Simulation summary

Crystal & Symmetry & Theory & Result \\
\hline
HgCu$_2$SiSe$_2$S$_2$ & C2 & r²SCAN & shear modulus G 28 GPa; E-modulus 74 GPa \\
SnSb$_3$ & R$\bar{3}$m & r²SCAN & ΔH$_f$ 0.04 eV atom⁻¹ \\